When rhombohedral RaIn2Br6 (R3) is calculated with r2SCAN+D3(BJ), the calculated Eg^dir is 2.966 eV. We ran PBEsol on 1T-PdSe2 (P-3m1) and found that its average DOS within approximately ±0.2 eV of the Fermi level is 0.406 states/eV per atom and its Fermi velocity averaged over the Fermi surface is 5.716 10⁵ m/s. We ran LDA on hexagonal MgO (P6_3/m) (remark: doubtful: it includes the strain energy of another functional's geometry) and found that its heat of formation is -2.83 eV/atom. When MgO (periclase, Fm-3m) is measured, the formation enthalpy is -601.7 kJ/mol (298 K, coarse crystals). When tetragonal LaRu2SiAs (I4mm) ((001) biaxial strain, ε = +1%) is calculated with PBEsol, the calculated VBM–CBM gap is 0.00 eV. When alpha-MgSO4 (under 2.5 GPa) is calculated with r2SCAN, the elastic Debye temperature θD is 672.7 K. When tetragonal Rh2PtGa (P4/mmm) (keeping the Rh2PtSn lattice) is calculated with r2SCAN, the in-plane ρ0 × λ (⊥ c) is 9.049 10⁻¹⁶ Ω m² and the ρλ product along [001] is 7.535 10⁻¹⁶ Ω m². When orthorhombic Na2CdBr4 (Cmmm) is calculated with TASK (remark: doubtful), the mh* (harmonic average over directions) is 2.899 mₑ. When tetragonal Ca2RhN2 (I4/mmm) is calculated with LDA, the volume per atom is 14.9 Å³/atom. We ran LDA on orthorhombic Pb4SnS3TeSe (Imm2) and found that its heat of formation is -0.51 eV/atom. When trigonal ordered Mg1.5Zn0.5GeO4 (P-3m1) is calculated with PBEsol (remark: without LO-TO splitting), the highest-frequency Γ mode without LO–TO splitting is 780 cm-1. We ran r2SCAN+D3(BJ) on monoclinic Na2HOCl (P2_1/m) and found that its static relative permittivity is 5.8. We ran PBEsol on tetragonal TaCu2 (I4/mmm) (remark: doubtful) and found that its phonon resistivity ρph perpendicular to c at T = 300 K is 14.90 micro-ohm cm, its electron-phonon mass enhancement parameter λ is 0.809 and its electron mean free path at 300 K is 3.944 nm. When trigonal NaLiSrSe2 (P3m1) is calculated with WC, the ΔH_mix relative to Li2SrSe2 (P-3m1) and Na2SrSe2 (P-3m1) is 25.31 meV per atom. When NaAuF2 (P21/m) is calculated with HSE06, the average DOS within approximately ±0.4 eV of the Fermi level is 0.166 states/eV per atom. We ran r2SCAN on rhombohedral ordered Mg0.5Cd0.5S0.5Se0.5 (R3m) ((0001) biaxial strain, ε = -2.25%) and found that its lowest optical phonon frequency at Γ (imaginary shown as negative) is 49.19 cm-1, its average κL at 300 K is 9.164 W/m-K, its lattice thermal conductivity κ⊥ (normal to c) at 300 K is 9.892 W/m-K, its lattice contribution to the c-axis thermal conductivity at 300 K is 7.709 W/m-K and its average lattice thermal conductivity of the isotopically pure crystal at 300 K is 9.471 W/m-K. When cubic MgSnF6 (Fm-3m) is calculated with MS1, the heat of formation is -2.91 eV/atom.